crystal	symmetry	system	functional	result
NiPd2RuGe4	Pm, #6	-	MACE-MPA-0 (machine-learned potential)	softest optical mode frequency at q = 0 (negative if unstable) 77.52 1/cm
wurtzite InSb	P63mc	-0.75% uniaxial strain along [1-100]	r²SCAN	softest optical mode frequency at q = 0 (negative if unstable) 31.69 1/cm
PbBiCa6N2	Fm-3m, #225	-	PET-OMat-S (machine-learned potential)	softest optical mode frequency at q = 0 (negative if unstable) 67.71 1/cm
W3Ge2Si4	Cm, #8	-	PET-OMat-S (machine-learned potential)	softest optical mode frequency at q = 0 (negative if unstable) 110.2 1/cm
Zn4Si3GeN8	P1	-	SevenNet-0+D3(BJ) (machine-learned potential)	softest optical mode frequency at q = 0 (negative if unstable) 132.8 1/cm
W2VNb	P2/m, #10	-	SevenNet-l3i5 (machine-learned potential)	softest optical mode frequency at q = 0 (negative if unstable) 94.27 1/cm
Al3SbAs2	P3m1, #156	+2.25% shear strain between [11-20] and [1-100]	PBE	softest optical mode frequency at q = 0 (negative if unstable) 52.49 1/cm
PtGeSeTe	P4/mmm, #123	-	PET-OMat-S (machine-learned potential)	softest optical mode frequency at q = 0 (negative if unstable) -85.80 1/cm
CuPt-ordered In2PAs	R3m	+3% biaxial strain in the (0001) plane, other dimensions held	PW91	softest optical mode frequency at q = 0 (negative if unstable) 50.10 1/cm
ordered Ge0.25Si0.75O2	C2/m, #12	-	r2SCAN+D3(BJ)	softest optical mode frequency at q = 0 (negative if unstable) 213.0 1/cm; mean clamped-ion dielectric constant 3.417; long-wavelength index of refraction (isotropic average) 1.848
YTe	P-6m2, #187	+2.25% biaxial strain in the (0001) plane, other dimensions held	MACE-MPA-0 (machine-learned potential)	softest optical mode frequency at q = 0 (negative if unstable) 119.7 1/cm
TiMg2SiO6	Cm, #8	-	rigid-ion Morse (force field)	softest optical mode frequency at q = 0 (negative if unstable) 130.2 1/cm